Simulation summary

With SevenNet-l3i5 (machine-learned potential), we obtain for Ni3Fe (I4/mmm) a formation energy from the elements of -0.08 eV/atom.
Calculations on S2 Se2 Ti1 Zr1 (P3m1) ((0001) in-plane biaxial strain of -1.5%) with optB88-vdW yield a volume of 22.3 Å³/atom.
With MACE-MPA-0 (machine-learned potential), we obtain for Bi2 Fe1 In1 O6 (R3) a single-crystal elastic constant C44 of 35.00 GPa, a Hill-averaged Poisson ratio of 0.325, a longitudinal sound speed in the polycrystalline material of 4.226 km s⁻¹, a v<sub>t</sub> (polycrystal) of 2.151 km s⁻¹ and a Θ<sub>D</sub> (elastic) of 297.4 K.
With optB88-vdW, we obtain for Nb1 O4 Zr1 (P-4m2) (remark: doubtful: the cell isn't fully relaxed) a near-Fermi-level density of states (DOS, window half-width ≈ 0.2 eV) of 0.669 states/eV per atom.
Calculations on Al1 N3 Sc1 Y1 (P3m1) with PET-MAD-S 1.6+D3(BJ) (machine-learned potential) yield a K<sub>0</sub> of 193 GPa.
Calculations on PbCdTe2 (R-3m) (+1% biaxial strain in the (0001) plane, other dimensions held) with GGA-PBE yield an average nearest-neighbor distance of 3.143 Å, a d<sub>min</sub>(Pb–first shell) of 3.279 Å and a longest Pb bond length in the first coordination shell of 3.279 Å.
With MACE-MPA-0 (machine-learned potential), we obtain for Co1 Fe2 Rh1 (Cmmm) a lowest zone-centre optic mode frequency (negative when imaginary) of 126.4 cm-1.
With revPBE, we obtain for As1 B1 In1 Sb1 (Pmm2) a N(E<sub>F</sub>) of 0.516 states/eV per atom and a mean magnitude of the group velocity on the Fermi surface of 5.968 10⁵ m/s.
Calculations on LuInGa2O6 (P-3m1) with MACE-MPA-0 (machine-learned potential) yield a volume of 12.0 Å³/atom.
With SevenNet-l3i5 (machine-learned potential), we obtain for Sc2ZrAs2S2 (Pmmm) a volume of 21.6 Å³/atom.
With DFT-LDA, we obtain for C1 K1 (I4<sub>1</sub>/acd) a single-crystal elastic constant C33 of 46.08 GPa, a single-crystal elastic constant C44 of 8.82 GPa, a Hill-averaged Poisson ratio of 0.332, a longitudinal sound speed in the polycrystalline material of 4.836 km s⁻¹, a v<sub>t</sub> (polycrystal) of 2.423 km s⁻¹ and a Θ<sub>D</sub> (elastic) of 280.0 K.
Calculations on Nb4 S15 Ta2 (Cm) with rSCAN (remark: doubtful) yield a hole effective mass m<sub>h</sub>* harmonically averaged over directions of 1.813 m0.